Cu₄YGe₂ [Cmmm, orthorhombic] / DFT-r2SCAN / optical reflectivity R at 450 nm: 50 % / optical reflectivity R at 550 nm: 53 % / optical reflectivity R at 633 nm: 54 % / optical reflectivity R at 650 nm: 54 %
Ga₂CoMn [P4/mmm, tetragonal] / DFT-r2SCAN / optical reflectivity R at 450 nm: 46 % / optical reflectivity R at 550 nm: 45 % / optical reflectivity R at 633 nm: 47 % / optical reflectivity R at 650 nm: 47 %
InMg₅ [Cmmm, orthorhombic] / DFT-r2SCAN / optical reflectivity R at 450 nm: 87 % / optical reflectivity R at 550 nm: 86 % / optical reflectivity R at 633 nm: 87 % / optical reflectivity R at 650 nm: 87 %
Zn₄Sc₅La [P4/mmm, tetragonal] / DFT-r2SCAN / optical reflectivity R at 450 nm: 52 % / optical reflectivity R at 550 nm: 55 % / optical reflectivity R at 633 nm: 56 % / optical reflectivity R at 650 nm: 56 %
Cu₃Sr₂Ge₅ [Ibam, orthorhombic] / DFT-r2SCAN / optical reflectivity R at 450 nm: 51 % / optical reflectivity R at 550 nm: 52 % / optical reflectivity R at 633 nm: 52 % / optical reflectivity R at 650 nm: 53 %
Ga₂CoLa [Cmcm, orthorhombic] / DFT-r2SCAN / optical reflectivity R at 450 nm: 49 % / optical reflectivity R at 550 nm: 54 % / optical reflectivity R at 633 nm: 52 % / optical reflectivity R at 650 nm: 52 %
CaCuAs2 [Cmcm] / DFT-r2SCAN / optical reflectivity R at 450 nm: 38 % / optical reflectivity R at 550 nm: 43 % / optical reflectivity R at 633 nm: 51 % / optical reflectivity R at 650 nm: 52 %
AuPt [R3̄m, rhombohedral] / DFT-r2SCAN / optical reflectivity R at 450 nm: 59 % / optical reflectivity R at 550 nm: 65 % / optical reflectivity R at 633 nm: 66 % / optical reflectivity R at 650 nm: 66 %
Hg₂ZrMg [P4/mmm, tetragonal] / DFT-r2SCAN / optical reflectivity R at 450 nm: 57 % / optical reflectivity R at 550 nm: 54 % / optical reflectivity R at 633 nm: 52 % / optical reflectivity R at 650 nm: 51 %
GaPt₂BaSi [P4/nmm, tetragonal] / DFT-r2SCAN / optical reflectivity R at 450 nm: 52 % / optical reflectivity R at 550 nm: 57 % / optical reflectivity R at 633 nm: 55 % / optical reflectivity R at 650 nm: 56 %
AlTa₃C [Cmcm, orthorhombic] / DFT-r2SCAN / optical reflectivity R at 450 nm: 48 % / optical reflectivity R at 550 nm: 52 % / optical reflectivity R at 633 nm: 52 % / optical reflectivity R at 650 nm: 53 %
Ca4HfTa3N8 [R-3m] / DFT-r2SCAN / optical reflectivity R at 450 nm: 24 % / optical reflectivity R at 550 nm: 15 % / optical reflectivity R at 633 nm: 16 % / optical reflectivity R at 650 nm: 16 %
CsPo₂O₆ [Fd3̄m, cubic] / DFT-r2SCAN / optical reflectivity R at 450 nm: 16 % / optical reflectivity R at 550 nm: 11 % / optical reflectivity R at 633 nm: 6 % / optical reflectivity R at 650 nm: 5 %
CoTa₈ [I4/mmm, tetragonal] / DFT-r2SCAN / optical reflectivity R at 450 nm: 54 % / optical reflectivity R at 550 nm: 58 % / optical reflectivity R at 633 nm: 61 % / optical reflectivity R at 650 nm: 61 %
Ni5SiBi [P4/mmm] / DFT-r2SCAN / optical reflectivity R at 450 nm: 48 % / optical reflectivity R at 550 nm: 55 % / optical reflectivity R at 633 nm: 60 % / optical reflectivity R at 650 nm: 61 %
Ru₄DyB₄ [I4₁/acd, tetragonal] / DFT-r2SCAN / optical reflectivity R at 450 nm: 52 % / optical reflectivity R at 550 nm: 56 % / optical reflectivity R at 633 nm: 57 % / optical reflectivity R at 650 nm: 57 %
VRh3Zn2 [P4/mmm] / DFT-r2SCAN / optical reflectivity R at 450 nm: 58 % / optical reflectivity R at 550 nm: 59 % / optical reflectivity R at 633 nm: 56 % / optical reflectivity R at 650 nm: 56 %
Zn₄AgSc [F4̄3m, cubic] / DFT-r2SCAN / optical reflectivity R at 450 nm: 42 % / optical reflectivity R at 550 nm: 62 % / optical reflectivity R at 633 nm: 73 % / optical reflectivity R at 650 nm: 72 %
BaPt2Sn [Pmmn] / DFT-r2SCAN / optical reflectivity R at 450 nm: 39 % / optical reflectivity R at 550 nm: 56 % / optical reflectivity R at 633 nm: 59 % / optical reflectivity R at 650 nm: 59 %
Al₇Ag₄Ba₃ [C2/m, monoclinic] / DFT-r2SCAN / optical reflectivity R at 450 nm: 58 % / optical reflectivity R at 550 nm: 57 % / optical reflectivity R at 633 nm: 57 % / optical reflectivity R at 650 nm: 57 %
Pt₃NdB [P4mm, tetragonal] / DFT-r2SCAN / optical reflectivity R at 450 nm: 57 % / optical reflectivity R at 550 nm: 59 % / optical reflectivity R at 633 nm: 63 % / optical reflectivity R at 650 nm: 62 %
TaRhPd6 [I4/mmm] / DFT-r2SCAN / optical reflectivity R at 450 nm: 64 % / optical reflectivity R at 550 nm: 66 % / optical reflectivity R at 633 nm: 66 % / optical reflectivity R at 650 nm: 66 %
CuSr₂O₄ [I4/mmm, tetragonal] / DFT-r2SCAN / optical reflectivity R at 450 nm: 42 % / optical reflectivity R at 550 nm: 31 % / optical reflectivity R at 633 nm: 43 % / optical reflectivity R at 650 nm: 42 %
InCuRhNi [F4̄3m, cubic] / DFT-r2SCAN / optical reflectivity R at 450 nm: 50 % / optical reflectivity R at 550 nm: 57 % / optical reflectivity R at 633 nm: 57 % / optical reflectivity R at 650 nm: 57 %
Zn₃Ir₂Ti₃ [P6̄2m, hexagonal] / DFT-r2SCAN / optical reflectivity R at 450 nm: 53 % / optical reflectivity R at 550 nm: 56 % / optical reflectivity R at 633 nm: 58 % / optical reflectivity R at 650 nm: 57 %
Pd₃NiSb₈ [R3̄, rhombohedral] / DFT-r2SCAN / optical reflectivity R at 450 nm: 65 % / optical reflectivity R at 550 nm: 63 % / optical reflectivity R at 633 nm: 65 % / optical reflectivity R at 650 nm: 64 %
Al₄CuBa₂Si₃ [P4̄m2, tetragonal] / DFT-r2SCAN / optical reflectivity R at 450 nm: 55 % / optical reflectivity R at 550 nm: 52 % / optical reflectivity R at 633 nm: 53 % / optical reflectivity R at 650 nm: 53 %
EuFr₂F₄ [I4/mmm, tetragonal] / DFT-r2SCAN / optical reflectivity R at 450 nm: 5 % / optical reflectivity R at 550 nm: 6 % / optical reflectivity R at 633 nm: 5 % / optical reflectivity R at 650 nm: 5 %
Ca2Ag7Al3 [P2/m] / DFT-r2SCAN / optical reflectivity R at 450 nm: 49 % / optical reflectivity R at 550 nm: 68 % / optical reflectivity R at 633 nm: 73 % / optical reflectivity R at 650 nm: 74 %
GaInPd₂Ba [P4/nmm, tetragonal] / DFT-r2SCAN / optical reflectivity R at 450 nm: 44 % / optical reflectivity R at 550 nm: 65 % / optical reflectivity R at 633 nm: 69 % / optical reflectivity R at 650 nm: 68 %
GaPt₂Mg₃Li₂ [P4̄m2, tetragonal] / DFT-r2SCAN / optical reflectivity R at 450 nm: 51 % / optical reflectivity R at 550 nm: 76 % / optical reflectivity R at 633 nm: 82 % / optical reflectivity R at 650 nm: 83 %
Sr3RhTi2O9 [P4/mmm] / DFT-r2SCAN / optical reflectivity R at 450 nm: 22 % / optical reflectivity R at 550 nm: 17 % / optical reflectivity R at 633 nm: 19 % / optical reflectivity R at 650 nm: 20 %